Simulation summary

DFT-PBEsol predicts that diffusion of the pair of substitutional P and a vacancy on Si sites along the (112)[1-10] symmetric tilt grain boundary in C11b WSi2 (remark: not checked against measurements) has a segregation energy from the same defect in bulk WSi2 (negative if bound) of -2.04 eV.